Formula & Space group & Case & Functional & Result \\
\hline
IrSi & Pnma & one F atom captured by the Si monovacancy, F in 4-fold Ir coordination & r2SCAN & nearest F–Ir separation 2.14 angstrom; F–vacancy distance (vacancy on the nearest ideal Si site) 0.46 angstrom \\
F at the Σ3(112)[1-10] symmetric tilt GB in fcc Ir & - & dopant on Ir site, 2.76 dopant atoms/nm² & r2SCAN & nearest-neighbour F–Ir spacing (minimum) 2.09 angstrom; F solute Bader net charge -0.64 e; normal expansion relative to the clean grain boundary -0.02 angstrom \\